Crystal, Space group, Theory, Remark, Magnetic moment per atom [μB/atom]
CoSnF7, P42/mmc, r2SCAN+U+rVV10, -, 0.00
Al2ZnTe4, "P2, monoclinic", r2SCAN+rVV10, -, 0.00
Ru4B, "Cm, monoclinic", r2SCAN, -, 0.00
ZrCu3O5, "P21/c, monoclinic", r2SCAN, -, 0.00
Mn4N3, Pm-3m, r2SCAN, -, 0.02
CdNa2SiO4, "Pc, monoclinic", r2SCAN, -, 0.00
SnBi2O4, "P4mm, tetragonal", r2SCAN+rVV10, -, 0.00
AuCuSe, "Cmme, orthorhombic", r2SCAN+rVV10, -, 0.00
RuScAu2O6, "Cmmm, orthorhombic", r2SCAN, -, 0.00
FeMnF6, "P2/c, monoclinic", r2SCAN+U, -, 0.00
Co2Ru5, Cmc21, r2SCAN, the magnetic order is undecided, 0.56
AlNb3C, "Cmcm, orthorhombic", r2SCAN, -, 0.00
MnRh3Sb4, P21/m, r2SCAN+rVV10, -, 0.00
NaRuO3, Pnma, r2SCAN, -, 0.00
CuZr2N3, P63/mcm, r2SCAN, -, 0.00
hexagonal ZnLiSb, -, r2SCAN+rVV10, -, 0.00
RuCrO4, "I41md, tetragonal", r2SCANh, -, 0.00
Ga2YLaO6, "C2/c, monoclinic", r2SCAN, -, 0.00
GeTcS3, "P21/c, monoclinic", vdW-DF-cx, -, 0.00
Zn3CrP4, "C2/m, monoclinic", r2SCAN+rVV10, -, 0.00
GaSrLi3Se4, "Pnma, orthorhombic", r2SCAN, -, 0.00
Fe2Se3, R-3c, r2SCAN, the magnetic order is undecided, 0.00
V5Na3O12, "P-1, triclinic", r2SCAN+U, -, 0.20
ZrScY2O5N, "P1, triclinic", r2SCAN, -, 0.00
Ta3Te5, "P21/m, monoclinic", r2SCAN, -, 0.00
Ru8Al8Sr13Ba3O48, "R3m, rhombohedral", r2SCAN, -, 0.00
V4CrRh, P3m1, r2SCAN, -, 0.08
Rh4O3, R-3m, r2SCAN, -, 0.00
YSrO2, "Pca21, orthorhombic", r2SCAN, the magnetic order is undecided, 0.02
ScFe2CaN3, "P-4m2, tetragonal", r2SCAN, -, 0.00
La2CuTiO6, P21/c, HSE06, -, 0.00
ClF, Cmc21, rev-vdW-DF2, -, 0.00